First-principles data

With LDA, we obtain for Cr3Al (Fm-3m) (remark: doubtful) a density of states within about 0.2 eV of the Fermi level of 0.627 states/eV per atom, a mean Fermi velocity of 1.754 10⁵ m/s, a spin polarisation near the Fermi level of -16.22 % and a largest spin moment on one atom of 1.833 μB.
Calculations on ordered Ga0.5Al0.5P (I-42d) with vdW-DF3-opt1 yield a volume of 20.4 Å³/atom.
Calculations on Li2LaYTe4 (P2/m) with r2SCAN+D3(BJ) yield a calculated band gap of 1.41 eV.
Calculations on BiSbSeTe2 (P2/m) with r2SCAN+D3(BJ) yield a mean distance from Se to its 6 nearest neighbours of 3.053 Å.